First-principles data

Mg₆OsS₆O₂ [I4/mmm] was studied in PBEsol, where its largest atomic spin magnetic moment equals 0.898 Bohr magnetons.